r2SCAN predicts that Ni4Al2Si5Ge (P1) has a theoretical density of 5.287 g/cm^3, an average nearest-neighbor distance of 2.378 Å, a lattice parameter along the a axis of 5.499 Å, a unit-cell parameter b of 5.506 Å, a unit-cell edge length c of 5.886 Å and an average nearest-neighbor distance around Ge (CN = 4) of 2.444 Å. r2SCAN predicts that S substituting for Te (next to 3 Cd and 1 Zn) in Cd3ZnSeTe3 (Pmm2) (1 in 12) has a lattice parameter along the a axis of 4.443 Å, a unit-cell parameter b of 8.881 Å, a unit-cell edge length c of 6.321 Å, an average distance from the dopant site to its 4 nearest neighbors of 2.533 Å and a lattice volume change on a per-atom basis of -2.095 %. PBEsol gives Pb substituting for Ti (next to 10 Pd and 4 Ti) in Ti3Pd5 (P4/mmm) (1 in 12) a near-Fermi-level density of states (DOS, window half-width ≈ 0.4 eV) of 0.791 states/eV per atom. vdW-DF2 gives a (001)-oriented surface of stannic oxide (Pnma, No. 62) (5.6 Å slab) an ionization potential of 8.00 eV. Experimentally, SnO2 (P42/mnm) has an ionisation energy of 7.9 eV. r2SCAN predicts that a neutral Al vacancy (next to 9 Al and 2 Ru) in RuRhAl12 (Amm2, No. 38) (28-atom supercell) has an average outward relaxation of the first-neighbor shell around the defect of -0.062 Å and a maximum displacement of a host atom from its unrelaxed position of 0.206 Å. MACE-MPA-0 (machine-learned potential) predicts that Se substituting for Sb (site 4 of 7) in InGa5AlSb7 (Cm) (1 in 21) has a substitution energy E_sub of -0.39 eV. LDA gives a (001) slab of Nb2Cu (approx. thickness 9 Å, V instead of the outermost Nb) a near-Fermi-level density of states (DOS, window half-width ≈ 0.2 eV) of 1.398 states/eV per atom and a largest local spin magnetic moment μ_spin of 0.001 Bohr magnetons. r2SCAN predicts that a neutral Cu vacancy in Sc2CuGa2 (P4/mbm, No. 127) (30-atom supercell) has an average outward relaxation of the first-neighbor shell around the defect of -0.032 Å and a maximum displacement of a host atom from its unrelaxed position of 0.145 Å.